Formula  Space group  System  Functional  Remark  Highest-frequency Γ mode without LO–TO splitting [cm⁻¹]
inverse perovskite Ti3InN  -  -1% (001) biaxial strain  PET-OMat-S (machine-learned potential)  without LO-TO splitting  587
ordered Ga0.5Al0.5BSb2  Pmm2  +2% (001) biaxial strain  PET-OMat-S (machine-learned potential)  without LO-TO splitting  487
CdSiPBi  I212121  +2.4% uniaxial strain along [010]  DFT (LDA)  without LO-TO splitting  424
Zr4PdZn  P4/mmm  -  DFT-PBEsol  without LO-TO splitting  220
NaLi2BiI6  R3  -  DFT-PBEsol  without LO-TO splitting  222
K2GaF5  P4/mmm  -  DFT (r2SCAN)  without LO-TO splitting  541
ordered HgSe0.4Te0.6  R3m  -  GAM  without LO-TO splitting  141
ordered ZnS0.5Se0.5  I-42d  -  DFT (r2SCAN)  without LO-TO splitting  312
ordered Sn0.2Ge0.4Si0.4  R3m  -  DFT (r2SCAN)  without LO-TO splitting  392
VCoSi  F-43m  +2.4% (001) biaxial strain, out-of-plane dimension fixed  DFT-PBEsol  without LO-TO splitting  355
ordered Mg0.75Zn0.25O  Cmmm  at a pressure of 8 GPa  DFT-PBEsol  without LO-TO splitting  589
BaAuGa2Al  I-4m2  -  PET-MAD-S 1.6 (machine-learned potential)  without LO-TO splitting  245